compound  space group  case  method  remark  result
gas-phase dissociative ionization e⁻ + InMe(NiPr2) → In(NiPr2)⁺ + CH3 + 2 e⁻  -  -  B2GP-PLYP-D3(BJ)//ωB97X-D3(BJ)  not checked against measurements  reaction threshold energy from thermochemistry at 0 K 7.26 eV
silicon  -  interstitial Cl atom, in the lowest-lying minimum on its diffusion path  DD-r2SCAN  the same calculation in r2SCAN missed its lab check  relaxation volume at charge +1, Fermi level at the top of the valence band 20.9 Å^3; V_rel (q = +1, E_F = CBM) 18.2 Å^3
iridium  Fm3̄m  shear plane (111), shear direction [112̄], isotropic tension held at 2 GPa, remaining stresses relaxed, with the hydrostatically expanded crystal as the stress and strain reference  r2SCAN  past the first instability in r2SCAN  τ_true(γ = 12.2%) 19.0 GPa; τ_true(γ = 14%) 19.6 GPa; τ_true(γ = 15%) 19.7 GPa; τ_true(γ = 17.5%) 19.1 GPa
interstitial H in amorphous In-Ga-Zn oxide (In:Ga:Zn = 5:1:3)  -  168-atom sample no. 4  r2SCAN  a learned potential made the glass; not checked against measurements  all-O-site mean energy relative to the global minimum found, q = +1 0.90 eV; σ_E over all O sites, q = +1 0.36 eV
InCl₃ on hydroxylated w-ZnO(0001) with 5.6 bridge-bonded OH per nm²  -  0.92 intact molecules per nm²  r2SCAN+rVV10  the slab has an unscreened polarization field; a bond of the surface opens  shortest adsorbate–surface Cl–Zn distance 2.31 Å; shortest adsorbate–surface In–O distance 2.07 Å; shortest donor-H-to-acceptor distance in O-H···Cl hydrogen bonds from the surface 2.34 Å; largest change in In–Cl bond distance upon adsorption 0.380 Å
third transition state in the aqueous cleavage of the Si-O bond of Si(OH)3-OAs(OH)2 (a cluster model of arsenic-doped oxide) by water (helped by H3PO4)  -  3 further explicit waters, etchant at 1 mol/L, associative path; at this point: Si-O breaks and 2 H transfers  ωB97M-V/SMD//B3LYP-D4  -  Wiberg bond order (WBO) of the silicon–oxygen bond to the leaving group 0.25; intrinsic atomic orbital partial charge on the central silicon atom 1.90 e; IAO atomic charge on the departing O atom -0.79 e
Co at the Σ7(321)[1̄11] symmetric tilt GB in bcc W  -  on W sites, solute coverage 1.06 atoms/nm²  r2SCAN  -  d_min(Co-W) 2.49 Å; Bader charge of the Co solute -0.41 e; change in grain boundary normal expansion with respect to the clean boundary -0.06 Å
Sc₂O₃ in non-crystalline form  -  reaction Sc-O + H2O → Sc-OH + H-O of one molecule with one Sc-O bond, one bond chosen for a low-lying TS, d(Sc–O) = 2.02 Å, ∠Sc–O–Sc = 98° and 123° from this bond, 6 O on the attacked Sc, 3 Sc on the leaving O  r2SCAN on r2SCAN+rVV10 geometries  barely checked against measurements; a learned potential made the glass; other bonds change too; probably about 0.2 eV too low, to judge by coupled cluster on molecules; the search is unsure in glasses with a metal; the attacked bond doesn't fully break  E(TS) − E(free molecule) − E(empty glass) 0.13 eV; energy barrier relative to the most stable pre-reaction complex at the bond 0.05 eV
unsupported (101) nanosheet comprising 5 cationic layers of t-ZrO₂ (P42/nmc)  -  O exchanged for NH on both surfaces at 4 per 45 Å² each, indexed to lattice parameters 3.6, 3.6 and 5.2 Å  r2SCAN+rVV10  not checked against measurements; sensitive to the arrangement of H; the k-mesh can miss a band edge  energy from the valence band maximum to the vacuum level (average of both surfaces) 5.13 eV; χ (mean of both faces) 1.35 eV; calculated energy band gap (counting any surface states) 3.78 eV
wurtzite AlN with Ga on 4.17% of the cation sites and Y on 4.17% of the cation sites  -  stress-free, one quasi-random Al44Ga2Y2N48 cell  LDA  the same calculation in r2SCAN+rVV10 missed its lab check  ε_∞ perpendicular to c 4.66; extraordinary component of the high-frequency dielectric tensor, E ∥ c 4.85
reaction Ru(dmbd)(CO)* → Ru(CO)* + dmbd* on Ru(0001)  -  dmbd: 2,3-dimethylbutadiene  rev-vdW-DF2  this method missed its lab check; no saddle, as the path falls straight to the products  top of the proposed energy profile, referenced to the adsorbed reactant 0.64 eV
polar orthorhombic (Pca21) ZrO2 with Lu on 6.25% of the cation sites and Nb on 6.25% of the cation sites  -  stress-free, one quasi-random Zr28Lu2Nb2O64 cell  r2SCAN+rVV10  not checked against measurements  lattice constant a 5.270 Å; cell length b 5.060 Å; lattice parameter c 5.084 Å